DFT results

AuOY3 (Cmcm, no. 63); r²SCAN; second-highest principal plasma energy divided by the highest: 0.91; α_sol (flat surface): 47 %; visible light transmission (VLT) at 10 nm film thickness: 37 %; negative of the ratio of the real to the imaginary part of the permittivity at 633 nm: 0.20; optical reflectance for 633 nm light: 53 %; reflectivity difference ΔR between polarisations at λ = 633 nm: 10 points
PdAlGe (Amm2); r²SCAN; second-highest principal plasma energy divided by the highest: 0.89; α_sol (flat surface): 28 %; visible light transmission (VLT) at 10 nm film thickness: 16 %; negative of the ratio of the real to the imaginary part of the permittivity at 633 nm: 0.60; optical reflectance for 633 nm light: 72 %; reflectivity difference ΔR between polarisations at λ = 633 nm: 9 points
Nd3SrTe4 (P63mc, no. 186); r²SCAN; second-highest principal plasma energy divided by the highest: 1; α_sol (flat surface): 57 %; visible light transmission (VLT) at 10 nm film thickness: 78 %; negative of the ratio of the real to the imaginary part of the permittivity at 633 nm: 0.22; optical reflectance for 633 nm light: 29 %; reflectivity difference ΔR between polarisations at λ = 633 nm: 20 points
Cu3In7 (Im-3m); r²SCAN; second-highest principal plasma energy divided by the highest: 1; α_sol (flat surface): 17 %; visible light transmission (VLT) at 200 nm film thickness: 0.00 %; negative of the ratio of the real to the imaginary part of the permittivity at 555 nm: 1.35; optical reflectance for 555 nm light: 81 %; reflectivity difference ΔR between polarisations at λ = 555 nm: 0 points
GeIY (P-3m1, no. 164); r²SCAN; second-highest principal plasma energy divided by the highest: 1; α_sol (flat surface): 53 %; visible light transmission (VLT) at 200 nm film thickness: 0.00 %; negative of the ratio of the real to the imaginary part of the permittivity at 555 nm: 0.00; optical reflectance for 555 nm light: 37 %; reflectivity difference ΔR between polarisations at λ = 555 nm: 5 points
Ga4In3 (Pbcm, no. 57); r²SCAN; second-highest principal plasma energy divided by the highest: 0.99; α_sol (flat surface): 11 %; visible light transmission (VLT) at 10 nm film thickness: 11 %; negative of the ratio of the real to the imaginary part of the permittivity at 633 nm: 2.18; optical reflectance for 633 nm light: 89 %; reflectivity difference ΔR between polarisations at λ = 633 nm: 1 points
Cu5Ga2NiS8 (Imm2, no. 44); r²SCAN; second-highest principal plasma energy divided by the highest: 0.90; α_sol (flat surface): 57 %; visible light transmission (VLT) at 200 nm film thickness: 3 %; negative of the ratio of the real to the imaginary part of the permittivity at 555 nm: 0.00; optical reflectance for 555 nm light: 13 %; reflectivity difference ΔR between polarisations at λ = 555 nm: 3 points
AlBr3La2 (P-3m1, no. 164); r²SCAN; second-highest principal plasma energy divided by the highest: 1; α_sol (flat surface): 69 %; visible light transmission (VLT) at 200 nm film thickness: 1 %; negative of the ratio of the real to the imaginary part of the permittivity at 555 nm: 0.00; optical reflectance for 555 nm light: 23 %; reflectivity difference ΔR between polarisations at λ = 555 nm: 0 points
BSb3N (P-3); r²SCAN; second-highest principal plasma energy divided by the highest: 1; α_sol (flat surface): 39 %; visible light transmission (VLT) at 10 nm film thickness: 14 %; negative of the ratio of the real to the imaginary part of the permittivity at 633 nm: 0.00; optical reflectance for 633 nm light: 60 %; reflectivity difference ΔR between polarisations at λ = 633 nm: 9 points
Ba2O5Ti2 (P4/mmm, no. 123); r²SCAN; second-highest principal plasma energy divided by the highest: 1; α_sol (flat surface): 69 %; visible light transmission (VLT) at 10 nm film thickness: 78 %; negative of the ratio of the real to the imaginary part of the permittivity at 633 nm: 0.00; optical reflectance for 633 nm light: 13 %; reflectivity difference ΔR between polarisations at λ = 633 nm: 19 points
BiGa3 (Pbcm, no. 57); r2SCAN+rVV10; second-highest principal plasma energy divided by the highest: 0.59; α_sol (flat surface): 32 %; visible light transmission (VLT) at 10 nm film thickness: 12 %; negative of the ratio of the real to the imaginary part of the permittivity at 633 nm: 0.22; optical reflectance for 633 nm light: 68 %; reflectivity difference ΔR between polarisations at λ = 633 nm: 24 points
Al2Mo2Nb3Re (C2, no. 5); r²SCAN; second-highest principal plasma energy divided by the highest: 0.99; α_sol (flat surface): 39 %; visible light transmission (VLT) at 10 nm film thickness: 17 %; negative of the ratio of the real to the imaginary part of the permittivity at 633 nm: 0.00; optical reflectance for 633 nm light: 57 %; reflectivity difference ΔR between polarisations at λ = 633 nm: 3 points
Ba5CsNb2O18Ta4 (P-6m2, no. 187); r²SCAN; second-highest principal plasma energy divided by the highest: 1; α_sol (flat surface): 76 %; visible light transmission (VLT) at 10 nm film thickness: 84 %; negative of the ratio of the real to the imaginary part of the permittivity at 633 nm: 0.00; optical reflectance for 633 nm light: 15 %; reflectivity difference ΔR between polarisations at λ = 633 nm: 8 points
Sc2SiSe (Cmcm); r²SCAN; second-highest principal plasma energy divided by the highest: 0.77; α_sol (flat surface): 56 %; visible light transmission (VLT) at 200 nm film thickness: 0.00 %; negative of the ratio of the real to the imaginary part of the permittivity at 555 nm: 0.00; optical reflectance for 555 nm light: 37 %; reflectivity difference ΔR between polarisations at λ = 555 nm: 17 points
Sb2Te (P-3m1); r2SCAN+rVV10; second-highest principal plasma energy divided by the highest: 1; α_sol (flat surface): 36 %; visible light transmission (VLT) at 10 nm film thickness: 8 %; negative of the ratio of the real to the imaginary part of the permittivity at 633 nm: 0.11; optical reflectance for 633 nm light: 71 %; reflectivity difference ΔR between polarisations at λ = 633 nm: 4 points
AlNTi3 (Pm-3m, no. 221); r²SCAN; second-highest principal plasma energy divided by the highest: 1; α_sol (flat surface): 48 %; visible light transmission (VLT) at 10 nm film thickness: 17 %; negative of the ratio of the real to the imaginary part of the permittivity at 633 nm: 0.00; optical reflectance for 633 nm light: 47 %; reflectivity difference ΔR between polarisations at λ = 633 nm: 0 points
Mn2Si (P63/mmc, no. 194); r²SCAN; second-highest principal plasma energy divided by the highest: 1; α_sol (flat surface): 44 %; visible light transmission (VLT) at 10 nm film thickness: 27 %; negative of the ratio of the real to the imaginary part of the permittivity at 633 nm: 0.01; optical reflectance for 633 nm light: 52 %; reflectivity difference ΔR between polarisations at λ = 633 nm: 3 points
SSb2Sc3 (P-3m1, no. 164); r2SCAN+rVV10; second-highest principal plasma energy divided by the highest: 1; α_sol (flat surface): 55 %; visible light transmission (VLT) at 10 nm film thickness: 33 %; negative of the ratio of the real to the imaginary part of the permittivity at 1550 nm: 0.25; optical reflectance for 1550 nm light: 64 %; reflectivity difference ΔR between polarisations at λ = 1550 nm: 4 points
Pr2ZnGe4 (Pnma); r²SCAN; second-highest principal plasma energy divided by the highest: 0.85; α_sol (flat surface): 42 %; visible light transmission (VLT) at 10 nm film thickness: 20 %; negative of the ratio of the real to the imaginary part of the permittivity at 633 nm: 0.00; optical reflectance for 633 nm light: 58 %; reflectivity difference ΔR between polarisations at λ = 633 nm: 8 points
Bi3Sr4Te (Im-3m, no. 229); r2SCAN+rVV10; second-highest principal plasma energy divided by the highest: 1; α_sol (flat surface): 50 %; visible light transmission (VLT) at 10 nm film thickness: 65 %; negative of the ratio of the real to the imaginary part of the permittivity at 633 nm: 0.00; optical reflectance for 633 nm light: 23 %; reflectivity difference ΔR between polarisations at λ = 633 nm: 0 points
Ga2LiNi (P4/mmm, no. 123); r2SCAN+rVV10; second-highest principal plasma energy divided by the highest: 1; α_sol (flat surface): 42 %; visible light transmission (VLT) at 10 nm film thickness: 22 %; negative of the ratio of the real to the imaginary part of the permittivity at 633 nm: 0.00; optical reflectance for 633 nm light: 56 %; reflectivity difference ΔR between polarisations at λ = 633 nm: 11 points
Li2TlAl (F-43m); r²SCAN; second-highest principal plasma energy divided by the highest: 1; α_sol (flat surface): 41 %; visible light transmission (VLT) at 10 nm film thickness: 12 %; negative of the ratio of the real to the imaginary part of the permittivity at 250 nm: 2.21; optical reflectance for 250 nm light: 76 %; reflectivity difference ΔR between polarisations at λ = 250 nm: 0 points
MoRe2Ta (Fm-3m, no. 225); r²SCAN; second-highest principal plasma energy divided by the highest: 1; α_sol (flat surface): 35 %; visible light transmission (VLT) at 10 nm film thickness: 24 %; negative of the ratio of the real to the imaginary part of the permittivity at 633 nm: 0.27; optical reflectance for 633 nm light: 56 %; reflectivity difference ΔR between polarisations at λ = 633 nm: 0 points
Ga9N7O (P3m1, no. 156); r²SCAN; second-highest principal plasma energy divided by the highest: 1; α_sol (flat surface): 74 %; visible light transmission (VLT) at 200 nm film thickness: 2 %; negative of the ratio of the real to the imaginary part of the permittivity at 555 nm: 0.00; optical reflectance for 555 nm light: 27 %; reflectivity difference ΔR between polarisations at λ = 555 nm: 10 points
BaAl3 (P63/mmc); r²SCAN; second-highest principal plasma energy divided by the highest: 0.37; α_sol (flat surface): 44 %; visible light transmission (VLT) at 10 nm film thickness: 26 %; negative of the ratio of the real to the imaginary part of the permittivity at 350 nm: 0.40; optical reflectance for 350 nm light: 57 %; reflectivity difference ΔR between polarisations at λ = 350 nm: 15 points
epsilon-NTi2; r²SCAN; second-highest principal plasma energy divided by the highest: 0.61; α_sol (flat surface): 47 %; visible light transmission (VLT) at 10 nm film thickness: 23 %; negative of the ratio of the real to the imaginary part of the permittivity at 633 nm: 0.00; optical reflectance for 633 nm light: 49 %; reflectivity difference ΔR between polarisations at λ = 633 nm: 4 points
IrPdPt (P4/nmm, no. 129); r2SCAN+rVV10; second-highest principal plasma energy divided by the highest: 1; α_sol (flat surface): 18 %; visible light transmission (VLT) at 10 nm film thickness: 15 %; negative of the ratio of the real to the imaginary part of the permittivity at 633 nm: 1.14; optical reflectance for 633 nm light: 80 %; reflectivity difference ΔR between polarisations at λ = 633 nm: 1 points
S2ScSn (R-3m, no. 166); r2SCAN+rVV10; second-highest principal plasma energy divided by the highest: 1; α_sol (flat surface): 57 %; visible light transmission (VLT) at 200 nm film thickness: 1 %; negative of the ratio of the real to the imaginary part of the permittivity at 555 nm: 0.00; optical reflectance for 555 nm light: 27 %; reflectivity difference ΔR between polarisations at λ = 555 nm: 22 points
Cu32GaGe3Li16Si12 (I4mm, no. 107); r²SCAN; second-highest principal plasma energy divided by the highest: 0.96; α_sol (flat surface): 33 %; visible light transmission (VLT) at 10 nm film thickness: 53 %; negative of the ratio of the real to the imaginary part of the permittivity at 633 nm: 0.77; optical reflectance for 633 nm light: 54 %; reflectivity difference ΔR between polarisations at λ = 633 nm: 2 points
C6Ta5Ti (C2/m, no. 12); r²SCAN; second-highest principal plasma energy divided by the highest: 0.99; α_sol (flat surface): 36 %; visible light transmission (VLT) at 200 nm film thickness: 0.00 %; negative of the ratio of the real to the imaginary part of the permittivity at 555 nm: 0.25; optical reflectance for 555 nm light: 43 %; reflectivity difference ΔR between polarisations at λ = 555 nm: 1 points
CHf4N3 (R-3m, no. 166); r²SCAN; second-highest principal plasma energy divided by the highest: 1; α_sol (flat surface): 20 %; visible light transmission (VLT) at 10 nm film thickness: 73 %; negative of the ratio of the real to the imaginary part of the permittivity at 532 nm: 3.07; optical reflectance for 532 nm light: 79 %; reflectivity difference ΔR between polarisations at λ = 532 nm: 1 points
AgBa (Cmcm, no. 63); r²SCAN; second-highest principal plasma energy divided by the highest: 0.81; α_sol (flat surface): 43 %; negative of the ratio of the real to the imaginary part of the permittivity at 1064 nm: 0.32; optical reflectance for 1064 nm light: 64 %; reflectivity difference ΔR between polarisations at λ = 1064 nm: 4 points